KTbGeS4 in P21 was studied in HSE06 hybrid DFT, where its maximum phonon frequency ω<sub>max</sub> at Γ (HSE06, no NAC) equals 429 1/cm, its dS/dΩ of the strongest Raman line with ω > 50 cm⁻¹ (HSE06) equals 465.1 10⁻⁹ per cm and steradian, its HSE06 Raman efficiency summed over all non-longitudinal modes above 50 cm⁻¹ equals 1446.1 10⁻⁹ per cm and steradian, its HSE06 area fraction of the strongest peak in the Raman spectrum equals 32 % and its wavenumber of the most intense Raman band calculated with HSE06 equals 382 1/cm. rubidium terbium zinc telluride (RbTbZnTe<sub>3</sub>) in Cmcm, No. 63 was studied in HSE06 hybrid DFT, where its maximum phonon frequency ω<sub>max</sub> at Γ (HSE06, no NAC) equals 187 1/cm, its dS/dΩ of the strongest Raman line with ω > 50 cm⁻¹ (HSE06) equals 486.6 10⁻⁹ per cm and steradian, its HSE06 Raman efficiency summed over all non-longitudinal modes above 50 cm⁻¹ equals 1231.5 10⁻⁹ per cm and steradian, its HSE06 area fraction of the strongest peak in the Raman spectrum equals 40 % and its wavenumber of the most intense Raman band calculated with HSE06 equals 123 1/cm. lithium cobalt niobium oxide (Li<sub>2</sub>Co<sub>3</sub>NbO<sub>8</sub>) in P6<sub>3</sub>mc, No. 186 was studied in HSE06 hybrid DFT, where its maximum phonon frequency ω<sub>max</sub> at Γ (HSE06, no NAC) equals 867 1/cm, its HSE06 integrated intensity of the strongest infrared band equals 2580 km/mol per formula unit, its HSE06 total integrated infrared absorption intensity per unit volume equals 87.58 km/mol per Å³, its relative contribution of the most intense peak to the total infrared intensity at the HSE06 level equals 23 % and its position of the strongest IR peak (HSE06) equals 588 1/cm. strontium calcium titanium oxide (SrCa<sub>3</sub>Ti<sub>4</sub>O<sub>12</sub>) in Pm, No. 6 was studied in HSE06 hybrid DFT, where its maximum phonon frequency ω<sub>max</sub> at Γ (HSE06, no NAC) equals 841 1/cm, its HSE06 integrated intensity of the strongest infrared band equals 9842 km/mol per formula unit, its HSE06 total integrated infrared absorption intensity per unit volume equals 163.91 km/mol per Å³ and its relative contribution of the most intense peak to the total infrared intensity at the HSE06 level equals 27 %. Sn<sub>2</sub>P<sub>2</sub>S<sub>6</sub> in R-3, No. 148 was studied in HSE06+D3, where its maximum phonon frequency ω<sub>max</sub> at Γ (HSE06, no NAC) equals 590 1/cm, its relative contribution of the most intense peak to the total infrared intensity at the HSE06 level equals 55 %, its HSE06 integrated intensity of the strongest infrared band equals 1372 km/mol per formula unit, its HSE06 total integrated infrared absorption intensity per unit volume equals 21.87 km/mol per Å³ and its position of the strongest IR peak (HSE06) equals 583 1/cm. Sr<sub>2</sub>Bi<sub>2</sub>O<sub>2</sub>S<sub>3</sub> in C2/m, No. 12 was studied in HSE06 hybrid DFT, where its maximum phonon frequency ω<sub>max</sub> at Γ (HSE06, no NAC) equals 591 1/cm, its HSE06 integrated intensity of the strongest infrared band equals 1459 km/mol per formula unit, its HSE06 total integrated infrared absorption intensity per unit volume equals 33.17 km/mol per Å³ and its relative contribution of the most intense peak to the total infrared intensity at the HSE06 level equals 21 %. Within HSE06+D3, chalcopyrite AgInS2 in I-42d is found to have a maximum phonon frequency ω<sub>max</sub> at Γ (HSE06, no NAC) of 346 1/cm, a dS/dΩ of the strongest Raman line with ω > 50 cm⁻¹ (HSE06) of 2391.0 10⁻⁹ per cm and steradian, a HSE06 area fraction of the strongest peak in the Raman spectrum of 67 %, a HSE06 Raman efficiency summed over all non-longitudinal modes above 50 cm⁻¹ of 3586.1 10⁻⁹ per cm and steradian and a wavenumber of the most intense Raman band calculated with HSE06 of 291 1/cm. sodium copper fluoride (NaCu<sub>3</sub>F<sub>7</sub>) in C2/c, No. 15 was studied in HSE06 hybrid DFT, where its maximum phonon frequency ω<sub>max</sub> at Γ (HSE06, no NAC) equals 571 1/cm, its HSE06 integrated intensity of the strongest infrared band equals 382 km/mol per formula unit, its HSE06 total integrated infrared absorption intensity per unit volume equals 15.92 km/mol per Å³, its relative contribution of the most intense peak to the total infrared intensity at the HSE06 level equals 18 % and its position of the strongest IR peak (HSE06) equals 447 1/cm. Within HSE06 hybrid DFT, sarcopside-type Ni3(PO4)2 in P21/c is found to have a maximum phonon frequency ω<sub>max</sub> at Γ (HSE06, no NAC) of 1155 1/cm, a dS/dΩ of the strongest Raman line with ω > 50 cm⁻¹ (HSE06) of 45.0 10⁻⁹ per cm and steradian, a HSE06 Raman efficiency summed over all non-longitudinal modes above 50 cm⁻¹ of 134.7 10⁻⁹ per cm and steradian, a HSE06 area fraction of the strongest peak in the Raman spectrum of 33 % and a wavenumber of the most intense Raman band calculated with HSE06 of 981 1/cm. barium silver scandium telluride (BaAgScTe<sub>3</sub>) in Cmcm, No. 63 was studied in HSE06 hybrid DFT, where its maximum phonon frequency ω<sub>max</sub> at Γ (HSE06, no NAC) equals 208 1/cm, its dS/dΩ of the strongest Raman line with ω > 50 cm⁻¹ (HSE06) equals 424.7 10⁻⁹ per cm and steradian, its HSE06 Raman efficiency summed over all non-longitudinal modes above 50 cm⁻¹ equals 1996.7 10⁻⁹ per cm and steradian and its HSE06 area fraction of the strongest peak in the Raman spectrum equals 21 %. Within HSE06 hybrid DFT, AgCu<sub>2</sub>PS<sub>4</sub> in Pmn2<sub>1</sub>, No. 31 is found to have a maximum phonon frequency ω<sub>max</sub> at Γ (HSE06, no NAC) of 534 1/cm, a HSE06 integrated intensity of the strongest infrared band of 510 km/mol per formula unit, a HSE06 total integrated infrared absorption intensity per unit volume of 11.73 km/mol per Å³, a relative contribution of the most intense peak to the total infrared intensity at the HSE06 level of 29 % and a position of the strongest IR peak (HSE06) of 518 1/cm. indium gallium nitride (InGa<sub>2</sub>N<sub>3</sub>) in Cmc2<sub>1</sub>, No. 36 was studied in HSE06 hybrid DFT, where its maximum phonon frequency ω<sub>max</sub> at Γ (HSE06, no NAC) equals 680 1/cm, its HSE06 integrated intensity of the strongest infrared band equals 1709 km/mol per formula unit, its HSE06 total integrated infrared absorption intensity per unit volume equals 75.20 km/mol per Å³ and its relative contribution of the most intense peak to the total infrared intensity at the HSE06 level equals 30 %.